Simulation summary

B at the Σ5 (310)[001] symmetric tilt grain boundary in fcc Rh, segregant areal density 1.09 nm^-2 by PBEsol (remark: the same calculation in r2SCAN missed its lab check) -> ΔE<sub>seg</sub> of the lowest-energy segregation site vs. the most stable bulk Rh site (negative = favourable) -1.28 eV
H diffusion along the coincidence interface of Rh(111) with Al-terminated α-Al2O3(0001), commensurate 3:1 interface supercell, rotated 30°, Al<sub>2</sub>O<sub>3</sub> strained -2.2%/-2.2% by r2SCAN (remark: this method missed its lab check; an idealized interface; the cell's two interfaces act on each other across the thin layer) -> segregation energy from the energetically most favorable site in bulk rhodium (negative if exothermic) -0.01 eV